Calculated properties

Calculations on a (110)-oriented ZrCu2Zn surface (Fm-3m) (6.5 Å thin film) with HSE06 hybrid DFT yield a mean density of states in a window of roughly ±0.2 eV centred on EF of 0.491 states/eV per atom. With WC, we obtain for Pd2AuZn (P4/mmm) a mean density of states in a window of roughly ±0.4 eV centred on EF of 0.538 states/eV per atom. With DFT (PBEsol), we obtain for VMnGa (I4mm) (remark: without LO-TO splitting) a highest-frequency Γ mode without LO–TO splitting of 348 cm-1. Calculations on a (001)-oriented Nb3Al2C surface (P4_132) (8.8 Å thin film) with DFT (PBEsol) yield an electron work function of 4.02 eV. With HSE06 hybrid DFT, we obtain for a (11-20)-oriented InBi surface (P6_3mc) (4.7 Å thin film) (remark: doubtful: it includes the strain energy of another functional's geometry) a surface energy σ of 0.22 J/m². With SCAN+rVV10, we obtain for a neutral Zr self-interstitial in Zr6IrSb2 (P31m) (supercell of 27 atoms) a mean density of states in a window of roughly ±0.4 eV centred on EF of 0.705 states/eV per atom. Calculations on a Co substitutional on Pt in LaPtCu4 (P-6m2) (site fraction 1/6) with r2SCAN+rVV10 yield a substitution energy of 2.04 eV. Calculations on a (001)-oriented Sb5Se8 surface (F-43m) (11.7 Å thin film) with DFT (PBEsol) yield a surface energy σ of 0.14 J/m².